formula	symmetry	system	functional	result	expt.
Co1 Cu10 Fe1 Pd4	C2/m	-	PET-OMat-S (machine-learned potential)	ΔEf 0.0 eV/atom	-
Al9 Mo1 Ni1 Ta1	R3	external pressure of 10 GPa	r²SCAN	ΔV/V -6.341 %	-
Al4 Ba1 Pb1 Se4 Te4	C222	-	AM05	average electron effective mass 1.05 m_0	-
Co1 Fe4 Ni3	C2	-	MEAM (force field)	lowest q = 0 optical phonon frequency ν_opt (minus sign if imaginary) 120.9 cm-1	-
La1 N4 Na2 Re1	I-4	-	RPA@r2SCAN	ΔEf -0.5 eV/atom	-
ThPb	Pm-3m	-	r²SCAN	volumetric mass density 11.99 g cm⁻³; average distance from each atom to its closest neighbor 3.406 Å; lattice constant a 3.933 Å; shortest Pb nearest-neighbor distance 3.406 Å	ThPb (tetragonal, related to α-ThSi2, I41/amd): density = 12.51 g/cm³ (X-ray density, X-ray powder diffraction)
ordered Rb0.5Na0.5AgSe	C2/m	-	HSE06	avg. NN distance at the Na site (2 neighbors) 2.826 Å	-
carbon disulphide	Pnma	external pressure of 1.5 GPa	rVV10	V/N 22 Å³ per atom	-